Simulation summary

Q: What does PBEsol give for monoclinic Cr₂Nb₂Ti₃ (C2/m, monoclinic)?
A: The Debye temperature from elastic constants is 263.3 K.

Q: What does r2SCAN give for orthorhombic Sc₅AsO₄ (Immm, orthorhombic)?
A: The Debye temperature from elastic constants is 581.2 K.

Task: estimate the PBEsol result for LiNaBi2S4 (P2/m) (on the lattice of LiNaBi2Se4).
Answer: Debye temperature from elastic constants 207.2 K

Q: What does PBEsol give for tetragonal Pd₂RuV (P4/mmm, tetragonal)?
A: The Debye temperature from elastic constants is 471.2 K.

Q: What does r2SCAN give for YZn4Ga2 (Cmmm) (at 5 GPa)?
A: The Debye temperature from elastic constants is 355.1 K.

Q: What does PBEsol give for monoclinic MoHf₂ (C2/m, monoclinic)?
A: The Debye temperature from elastic constants is 277.4 K.

Task: estimate the r2SCAN result for monoclinic Ta₆Ti₂Zr (C2/m, monoclinic).
Answer: Debye temperature from elastic constants 228.5 K

Q: What does PBEsol give for monoclinic TiHf₃O₂ (C2/m, monoclinic)?
A: The Debye temperature from elastic constants is 424.8 K.